a-SiO$_2$ with a surface OH coverage of 4.1 per nm², reaction O-H* + HfCp(NMe2)3 → O-Hf(C5H5)(NMe2)2* + HNMe2 (HfCp(NMe2)3 = (cyclopentadienyl)tris(dimethylamido)hafnium) at a full inhibitor layer of HCOOH (bound by HCOOH + OH* → CHO2* + H2O; 4.1 per nm²), less one molecule per cell,, 1.45 nm² cell; HSE06-D3(BJ)//r2SCAN+rVV10 (remark: not checked against measurements; from a constrained structure, not a true saddle; one patch of a glass that a learned potential made; other bonds change too; the slab has a lower form); transition-state energy (relative to the separated reactants) -1.51 eV; shift of the transition-state energy by the inhibitor (inhibited less uninhibited surface, each at its best site) 0.15 eV
bare Ru(0001), reaction Hf(NMe2)4 → C8H23HfN4* + H* (by C-H scission; Hf(NMe2)4 = tetrakis(dimethylamido)hafnium) at a full inhibitor layer of ethanethiol (bound by EtSH → C2H5S* + ½ H2; 6.3 per nm²), less one molecule per cell,, 1.57 nm² cell; optB88-vdW//r2SCAN+rVV10 (remark: not checked against measurements); transition-state energy (relative to the separated reactants) 1.05 eV; activation barrier (from the adsorbed state) 1.88 eV; shift of the transition-state energy by the inhibitor (inhibited less uninhibited surface, each at its best site) 3.78 eV
clean tungsten (110) surface, reaction MoOCl4 → MoOCl3* + Cl* at a full inhibitor layer of 3-hexyne (bound by hexyne → C6H9* + ½ H2; 3.4 per nm²), 1.48 nm² cell; optB88-vdW//r2SCAN+rVV10 (remark: not checked against measurements; its electronic state is in doubt); transition-state energy (relative to the separated reactants) -0.37 eV
a-HfO$_2$ with a surface OH coverage of 6.7 per nm², reaction O-[C6H11]* + MoCl5 → O-MoCl4* + [C6H11]Cl at a full inhibitor layer of 3-hexyne (bound by hexyne + H* → C6H11*; 2.5 per nm²), 1.19 nm² cell; HSE06-D3(BJ)//r2SCAN+rVV10 (remark: not checked against measurements; an unconfirmed saddle; one patch of a glass that a learned potential made); transition-state energy (relative to the separated reactants) 0.65 eV
amorphous Si$_3$N$_4$ with 4.3 NH$_2$ and 4.3 NH per 100 Å² of surface, reaction [C5H7O2]* + MoO2Cl2 → Cl* + [C5H7O2]MoO2Cl at a full inhibitor layer of acetylacetone (enol) (bound by Hacac + NH2* → C5H7O2* + NH3; 3.4 per nm²), 1.16 nm² cell; optB88-vdW//r2SCAN+rVV10 (remark: not checked against measurements; a higher saddle may lie on the way; its edge-sharing tetrahedra may be unusually reactive; one patch of a glass that a learned potential made; the slab has a lower form); transition-state energy (relative to the separated reactants) 2.34 eV; activation barrier (from the adsorbed state) 3.34 eV